MoTeSe [R3m, rhombohedral], +1% biaxial strain in the (0001) plane by MACE-MPA-0+D3(BJ) (machine-learned potential) => volume per atom 22.4 A^3/atom